Simulation summary

r2SCAN-D4//ωB97X-D3(BJ) predicts that the gas-phase dissociative ionization e⁻ + CoCl2(SMe2) → CoCl2⁺ + Me2S + 2 e⁻ (remark: not checked against measurements) has a thermochemical threshold energy at 0 K of 11.05 eV. HSE06 + Boltzmann transport with a constant mean free path predicts that Mg2Ir5BeB2 (P4/mbm) (r2SCAN structure) (remark: not checked against measurements) has a transverse orbital magnetoresistance Δρ/ρ (averaged over three axes, with field times mean free path at 100 T nm) of 5.3 %, a transverse orbital magnetoresistance Δρ/ρ (averaged over three axes, with field times mean free path at 1000 T nm) of 120 %, a longitudinal orbital magnetoresistance Δρ/ρ (averaged over three axes, with field times mean free path at 100 T nm) of 4.2 % and a longitudinal orbital magnetoresistance Δρ/ρ (averaged over three axes, with field times mean free path at 1000 T nm) of 73 %. RPBE//rev-vdW-DF2 gives the reaction Ti(CH3CH(CH3)O)2(NH3)* → Ti(CH3CH(CH3)OH)(CH3CH(CH3)O)(NH2)* on N/Ti-terminated TiN(100) an activation barrier from the adsorbed reactant of 0.97 eV. r²SCAN predicts that an O atom (bonded to 2 In and 2 Zn; 2.50 Å from the defect) at an O vacancy (charge 0; the missing O was bonded to 2 In and 2 Zn; nearest metals Zn at 1.7 Å, In at 2.0 Å, In at 2.1 Å, Zn at 2.4 Å and In at 3.2 Å) in amorphous In-Ga-Zn-O (In:Ga:Zn = 1:1:2) (remark: not checked against measurements; a learned potential made the glass; with the core hole its sign may differ) has an initial-state O 1s binding-energy shift (relative to its element's mean in the defect-free film) of 0.65 eV and an initial-state O 1s binding-energy shift (relative to the same atom without the defect) of 0.16 eV. B3LYP-D4/C-PCM gives the third transition state in the aqueous cleavage of the Si-Si bond of Si(OH)-Si at a corner of a ten-atom cage cut from silicon and capped with H, as on a (111) face (a cluster model of silicon) by HF2⁻ (3 further explicit waters, etchant at 1 mol/L, associative path; at this point: 2 H transfers) a Si-Si distance (bond to the leaving group) of 3.840 Å and a magnitude of the imaginary frequency of 894 cm-1. r2SCAN+rVV10//rev-vdW-DF2 predicts that the elementary step cyclo[C(C(CH)(CH3))CHCHC(CH2)CHCH]* + O* -> cyclo[C(C(C)(CH3))CHCHC(CH2)CHCH]* + OH* on the Ru(10-11) surface (remark: not checked against measurements) has a reaction energy (each species adsorbed separately) of 0.20 eV. BEEF-vdW on rescaled rev-vdW-DF2 geometries predicts that Mg substituting for one Sc atom at a depth of 4.9 Å in Al/Sc-terminated Al3Sc(111) (remark: the same calculation in rev-vdW-DF2 missed its lab check on pure metals) has a substitution energy (Mg taken from solid Mg, Sc returned to solid Sc) of 2.14 eV. rev-vdW-DF2 gives the dissociation of adsorbed SiHF3 into adsorbed SiHF2 and F on Mo(321) (remark: not checked against measurements) a reaction energy (each species adsorbed separately) of -2.20 eV. LAK on r2SCAN geometries gives an O atom (bonded to 3 Ga; 2.91 Å from the defect) at interstitial H (charge -1; as a hydroxyl; nearest metals Ga at 2.4 Å, Ga at 2.5 Å, Ga at 2.5 Å, Ga at 2.6 Å and Ga at 2.9 Å) in amorphous Ga2O3 (a-Ga2O3) (remark: such values missed their lab check; a learned potential made the glass; metals trap two of the electrons, and in HSE06 such forms are almost never as stable as charge +1) a quadrupole coupling C_Q of ¹⁷O of 6.13 MHz. ωB97X-D3(BJ) gives gaseous SnF4(AsH3) (name: (arsine)tetrafluorotin) a shortest Sn-F distance (center to ligand) of 1.893 Å, a longest Sn-F distance (center to ligand) of 1.910 Å, a Sn-As distance of 2.733 Å, a smallest As-Sn-F angle of 81 degrees, a largest As-Sn-F angle of 179 degrees and a smallest F-Sn-F angle of 99 degrees. scalar-relativistic r2SCAN gives an isolated pair of neutral Mo and Sb atoms (lowest electronic state found, relative to the separate atoms) (remark: not checked against measurements) an interaction energy (0.8 Å apart) of 608.3 eV, an interaction energy (0.9 Å apart) of 379.7 eV, an interaction energy (1 Å apart) of 247.4 eV, an interaction energy (1.1 Å apart) of 164.7 eV, an interaction energy (1.2 Å apart) of 110.6 eV and an interaction energy (1.3 Å apart) of 74.51 eV. r²SCAN predicts that substitutional F on the O site in amorphous In-Zn-O (In:Zn = 2:1) (at an O site originally bonded to In at 2.09 Å, In at 2.09 Å, In at 2.12 Å) (remark: a learned potential made the glass; not checked against measurements; one site in one model) has a reaction energy of filling the O vacancy (negative if favourable) (from ½F2, charge 0 when empty and +1 when filled, Fermi level at the conduction band minimum) of -4.88 eV and a reaction energy of filling the O vacancy (negative if favourable) (from ½F2, charge +2 when empty and +1 when filled, Fermi level at the conduction band minimum) of -3.51 eV. r2SCAN+rVV10//rev-vdW-DF2 gives loss of one H atom from adsorbed CH3CH2CH2C to the surface, forming CH3CH2CHC* and H*, on Si-terminated TiSi2 (C54) (111) (remark: not checked against measurements) a reaction energy (each species adsorbed separately) of 0.11 eV. GGA-PBEsol gives As substituting for Si at the (211) twin boundary in C11b MoSi2 (one solute atom per 0.85 nm²) (remark: not checked against measurements) a Rice-Wang change in the work of separation per solute atom (negative if embrittling) (solute left where the cleavage finds it) of -0.30 eV. transition-state theory on rev-vdW-DF2//r2SCAN+rVV10 gives the reaction Ru(EtCp)2 → C14H17Ru* + H* (by C-H scission, and then H2O leaves to the gas; Ru(EtCp)2 = bis(ethylcyclopentadienyl)ruthenium) at a full inhibitor layer of acetic acid (bound by AcOH + OH* → C2H3O2* + H2O; 5.6 per nm²), less one molecule per cell, on native copper oxide modeled as Cu2O(100) with 5.6 bridging OH nm⁻² (1.43 nm² cell, gas at 10 Pa) (remark: not checked against measurements; with estimated vibrations) a log10 of the net rate per site in s⁻¹, ignoring competing reactions (150 °C) of -17.8, a log10 of the net rate per site in s⁻¹, ignoring competing reactions (250 °C) of -14.3 and a log10 of the net rate per site in s⁻¹, ignoring competing reactions (350 °C) of -12.1. transition-state theory on r2SCAN+rVV10 with PBEsol's prefactor predicts that a single Rh adatom on a pseudomorphic Cu monolayer on Rh(111) (remark: not checked against measurements; the slab's magnetism may be an artefact; the added element's arrangement is assumed; only a scale, as the barrier is under 3 kT) has a rate per path of hopping in the easiest direction (25 °C) of 2.5e+11 s⁻¹, a rate per path of hopping in the easiest direction (100 °C) of 4.2e+11 s⁻¹, a rate per path of hopping in the easiest direction (250 °C) of 7.4e+11 s⁻¹ and a rate per path of hopping in the easiest direction (400 °C) of 1e+12 s⁻¹. ωB97M-V//ωB97X-D3(BJ) gives O⁻ formation from gas-phase RhO(OH)2⁻ by neutral loss of Rh(OH)2 (remark: not checked against measurements; unsure, as CCSD(T) disagrees; a ground state's spin is unsure) a dissociation energy at 0 K of 4.23 eV. r2SCAN-D4//ωB97X-D3(BJ) predicts that the gas-phase dissociation AsH2(OMe) → AsH2 + OCH3 (remark: not checked against measurements) has a bond dissociation energy at 0 K of 2.59 eV. scalar-relativistic r2SCAN gives an isolated pair of neutral Sn and Xe atoms (lowest electronic state found, spin-unrestricted) a net number of unpaired spins (0.35 Å apart) of 2, a net number of unpaired spins (0.4 Å apart) of 2, a net number of unpaired spins (0.45 Å apart) of 2, a net number of unpaired spins (0.5 Å apart) of 2, a net number of unpaired spins (0.7 Å apart) of 2 and a net number of unpaired spins (0.9 Å apart) of 2. HSE06-D3(BJ)//r2SCAN+rVV10 with a ωB97M-V cluster correction gives the etch step (*Ge)2SiCl2 + Cl(g) → (*Ge)SiCl3 + *Ge• (Cl• breaking the Si-Ge back bond, from the Si side; once the site has reacted with 1 Cl2; Ge in place of two of the site's Si neighbours) on dimer-reconstructed Si(100)-(2×1) surface with each dimer atom capped by one Cl (1.18 nm² cell) (remark: r2SCAN+rVV10 missed its lab check on barriers; includes the strain of a crowded layer; semilocal DFT tends to lower or remove radicals' barriers; the path was followed in a higher electronic state; the saddle may be that of another motion; without the halogen atom's spin-orbit coupling) a transition-state energy (relative to the separated reactants) of -0.19 eV. PBEsol on rescaled r2SCAN geometries gives I trapped at a vacancy in Ir (Fm-3m) (vacancies in equilibrium, under 1 bar each of HI and H2, if no compound forms) (remark: not checked against measurements) a log10 of the solubility in I atoms per host atom (100 °C) of -62.7, a log10 of the solubility in I atoms per host atom (400 °C) of -36.9 and a log10 of the solubility in I atoms per host atom (800 °C) of -24.9. r2SCAN+rVV10//rev-vdW-DF2 predicts that the reaction Ta(NH3)Br2* → Ta(HBr)(NH2)Br* on N-terminated ε-TaN(10-11) (remark: the same calculation in rev-vdW-DF2 missed its lab check; a lower path, on which other bonds change too, may exist; the barrier may be too low, as DFT didn't follow the whole path) has an activation barrier from the adsorbed reactant of 2.26 eV. r²SCAN predicts that the O-site F dopant in amorphous InGaZnO (In/Ga/Zn = 1/3/6) (remark: a learned potential made the glass; not checked against measurements; some of its traps are shallow in r2SCAN, and may ionise in a larger cell) has a standard deviation over sites of the transition level (+1/-1) of 0.16 eV. ωB97X-D3(BJ) predicts that the gas-phase insertion SiHCl3 + SiF2 → SiHF2SiCl3 has a Hirshfeld charge on the less positive Si at the reaction site in the product of 0.26 e and a Hirshfeld charge on the more positive Si at the reaction site in the product of 0.42 e. r²SCAN predicts that an In atom (with a share of the trapped electrons; neighbours O at 2.12, 2.20, 2.27, 2.31 and 2.48 Å; nearest metal In at 2.91 Å; 4.33 Å from the defect) at interstitial H (charge -1; as a hydroxyl; nearest metals Zn at 2.1 Å, Zn at 2.3 Å, Ga at 2.3 Å, In at 2.7 Å and In at 3.0 Å) in amorphous In-Ga-Zn oxide (In:Ga:Zn = 2:1:1) (remark: a learned potential made the glass; it may ionize in a larger cell; metals trap two of the electrons, and in HSE06 such forms are almost never as stable as charge +1) has a gain of s electrons in the atom's sphere (relative to the same atom without the defect) of 0.16. ωB97M-V/C-PCM//B3LYP-D4 predicts that the Ge-Si bond-breaking step in wet etching of SiGe (modeled by the GeH(GeH3)(SiH3)-SiH3 cluster) by liquid water (3 further explicit waters, in pure water, direct path with no adduct) (remark: this method missed its lab check; in ωB97M-V/SMD it lies below a neighboring minimum, so is no barrier from that side) has a Gibbs energy of the second transition state relative to the separated reactants (2 H transfers, 25 °C) of 204.0 kJ/mol. HSE06 on r2SCAN geometries predicts that an O atom (bonded to 3 In and 1 Zn; 3.49 Å from the defect) at an O vacancy (charge 0; the missing O was bonded to 2 In and 2 Zn; nearest metals Zn at 1.5 Å, Zn at 1.9 Å, In at 1.9 Å, In at 2.4 Å and Ga at 3.5 Å) in a-InGaZnO4 (cooling rate 270 K/ps) (remark: such values missed their lab check; a learned potential made the glass) has a quadrupole coupling C_Q of ¹⁷O of 3.56 MHz. r2SCAN on HSE06 geometries gives V_Hf-V_O in m-hafnium dioxide (charge -1, spin 1/2, on the O site with 3 Hf at a mean 2.08 Å, about C1 symmetry, nucleus: Hf with 7 O at 2.01 to 2.26 Å, 2.12 Å from the atom with the most spin) (remark: this charge is never the stable one) a net spin on the atom (in its Voronoi cell) of -0.011 electrons. PBEsol (partly with r2SCAN force constants) + T-matrix and Boltzmann transport predicts that Zr_B in c-boron monoarsenide (charge +1, Zr relaxed off the site, no free-carrier scattering, 1e20 defects/cm³) (remark: the same calculation in r2SCAN missed its lab check on dopants that give free carriers; from a small supercell, whose images affect the defect strongly) has a lattice thermal conductivity at 200 K of 134 W/(m K), a lattice thermal conductivity at 400 K of 81.1 W/(m K) and a lattice thermal conductivity at 600 K of 64.3 W/(m K). r2SCAN with semicore states gives an O atom (bonded to 3 In and 1 Ga at 2.04 to 2.36 Å) in amorphous In-Ga-Zn-O (In:Ga:Zn = 2:2:1) (defect-free, quenched sample 6) (remark: such values missed their lab check; a learned potential made the glass) a quadrupole coupling C_Q of ¹⁷O of 2.89 MHz. HISS predicts that Mg_Si-Sn_Si in alpha-quartz silicon dioxide (P3221) (net spin 1 μB at charge +1 and 0 μB at charge 0) (remark: it has rearranged away from the named sites; the same atoms are lower as another defect; such values missed their lab check) has a relaxation energy (charge +1, from the geometry of charge 0) of 1.98 eV, a Huang Rhys factor (charge +1, from the geometry of charge 0) of 60, an effective phonon energy (charge +1, along the +1/0 configuration coordinate) of 29 meV, a relaxation energy (charge 0, from the geometry of charge +1) of 2.04 eV, a Huang Rhys factor (charge 0, from the geometry of charge +1) of 51 and an effective phonon energy (charge 0, along the +1/0 configuration coordinate) of 35 meV. r2SCAN-D4//ωB97X-D3(BJ) gives the gas-phase dissociation CF2BrI → CFBrI + F (remark: not checked against measurements) a bond dissociation energy at 0 K of 4.65 eV.